Crystal & Symmetry & Case & Functional & Remark & Result \\
\hline
the gas-phase reaction [Sn(OiPr)2]2 → 2 Sn(OiPr)2 & - & - & ωB97M(2)//PBE0-D3(BJ) & not checked against measurements & dissociation enthalpy ΔH at 298 K 168.8 kJ mol⁻¹ \\
tungsten (W) & Im-3m & self-supporting film (orientation (110), thickness 1.35 nm), thickness 6 ML, temperature 300 K, current direction [001] & r2SCAN meta-GGA & not checked against measurements & ballistic conductance per unit width for a Fermi level shift of -0.2 eV 20.1 G₀/nm; ballistic conductance per unit width for a Fermi level shift of -0.1 eV 19.6 G₀/nm; ballistic conductance per unit width for a Fermi level shift of +0.1 eV 19.9 G₀/nm; ballistic conductance per unit width for a Fermi level shift of +0.2 eV 22.0 G₀/nm \\
V_O–N complex near the a-Al2O3/a-InGaZn4O7 interface & - & 0.1 Å into the a-Al2O3 from interface 1 & r2SCAN meta-GGA & one site in one model; shallow levels aren't counted; includes a wider rearrangement of the stack & equilibrium charge state for E_F = E_VBM of a-InGaZn4O7 2 e; q(E_F = E_CBM), a-InGaZn4O7 -1 e \\
Ru(0001), with a quarter layer of O in hcp hollows (2×2) & - & Cl atom (in Cl3MoO; bonded to Mo) of reacted MoOCl4 (split into Cl3MoO (on O and Ru) and Cl (on Ru)), coverage 0.99 per nm² & r2SCAN ΔSCF on r2SCAN+rVV10 geometries & its lab check passed, but had no case like this; other products may be lower & Cl 2p3/2 core-level binding energy relative to E_F (calibrated against one experimental peak) 197.41 eV \\